Simulation summary

| formula | space group | system | method | remark | magnetization M [μ_B/atom] | lab value |
|---|---|---|---|---|---|---|
| DyPo | No. 166 | - | SCAN+rVV10 | - | 0.0 | - |
| Pt4Co2PdNi | No. 38 | - | BLYP | - | 0.8 | - |
| TbLiS2 | R-3m | - | HSE06 | - | 1.5 | - |
| MnRh2Ni6 | C2/m | - | r²SCAN | - | 1.1 | - |
| RbCr5S8 | No. 12 | +0.5% (001) biaxial strain | AM05 | - | 1.1 | - |
| HfVSnS6 | No. 156 | ferromagnetic (10-10) sheets with alternating magnetization | HSE06+D3(BJ) | - | 0.0 | - |
| Ta2CrFeRu2 | No. 12 | - | MS-B86bl | doubtful | 0.2 | - |
| Heusler Co2FeSi | - | +3.6% shear deformation between [001] and [110] | PBEsol+SOC | - | 1.3 | unstrained Co2FeSi (L2_1, Fm-3m): saturation moment per atom 1.5 μB (5 K, bulk, prepared at 1000 C) |